First-principles data

Task: estimate the r²SCAN+rVV10 result for the etch step (*Si)(*SiF)2SiF + NH3(g) → (*Si)(*SiF)2Si(NH2) + HF(g) (NH3 replacing F) on F-terminated Si(110) (one F per surface Si atom) (in-plane cell area of 1.25 nm²).
Answer: dipole moment change Δμ_z per cell (z pointing out of the surface, after minus before the step, any volatile product removed) 0.21 e Å